Simulation summary

TASK on r2SCAN geometries run on Sn-substituted ZnO (P63mc, Zn-site dopant fraction 6.25%, dopant concentration 2.6×10²¹ cm⁻³), neutral dopants on a regular lattice, r2SCAN cell of the dopant-free crystal, SOC off (remark: not checked against measurements) finished: mean energy of the Sn p level in the conduction band (above the valence band edge) = 5.23 eV, bottom of the Sn p level in the conduction band (above the valence band edge) = 4.94 eV, top of the Sn p level in the conduction band (above the valence band edge) = 5.37 eV, filling of the Sn p level in the conduction band = 0.0 %, share on Sn of the Sn p level in the conduction band = 38 %